Simulation summary

Task: estimate the DFT-r2SCAN result for the (0 1 0) surface of orthorhombic MgZn$_3$O$_4$ (magnesium zinc oxide) (Cmcm) (film thickness 7.8 Å).
Answer: ionization potential 5.09 eV

Task: estimate the r²SCAN+rVV10 result for a neutral W vacancy (next to 3 S and 3 Te) in W2Mo2S5Te3 (P3m1) (48-atom cell).
Answer: computed energy gap between occupied and unoccupied states 0.000 eV

Q: What does DFT-HSE06 give for the (1 1 0) surface of orthorhombic ZrTiSi$_4$ (zirconium titanium silicide) (Pmma) (film thickness 7.6 Å)?
A: The work function is 4.17 eV.

Task: estimate the DFT-r2SCAN result for Ta8NiPt3 (P422).
Answer: mass density 16.97 g/cm^3, avg. NN distance r$_{NN}$ 2.623 Å, unit cell dimension a 6.346 Å, c lattice constant 5.081 Å, average distance from Ni to its 10 nearest neighbors 2.640 Å and average distance from Pt to its 10 nearest neighbors 2.693 Å